First-principles data

crystal & symmetry & case & theory & result & experiment \\
\hline
orthorhombic Mg3S2Se4Zn3 & Pmn21, orthorhombic & 2 + 2 superlattice & r2SCAN & ρ 3.865 g/cm^3; nearest-neighbor distance averaged over all atoms 2.430 Å; cell length a 4.034 Å; cell parameter along the b axis 8.099 Å; unit-cell parameter c 17.07 Å; average bond length from Zn to its 4 closest atoms 2.429 Å & - \\
orthorhombic ordered CoGe0.5Si0.5 & Pmn21, orthorhombic & - & PET-OMat-S (machine-learned potential) & formation energy -0.35 eV/atom & - \\
SeTeW & - & two-dimensional crystal, two layers, turned 180°, Te over W & LDA & computed bandgap 0.79 eV & - \\
cubic gallium phosphide & - & - & LAK & theoretical Vickers hardness (H_v, empirical model) 8.450 GPa; longitudinal sound velocity v_l (polycrystalline) 6.231 km s⁻¹; transverse sound velocity v_t of the polycrystalline aggregate 3.750 km s⁻¹; Debye temperature from elastic constants 447.5 K & Knoop hardness = 9.45 GPa (25 g load, varies by ±1550 MPa with indenter orientation), longitudinal speed of sound = 6.3 km/s, transverse speed of sound = 3.75 km/s, Debye temperature = 450 K (zincblende, 0 K) \\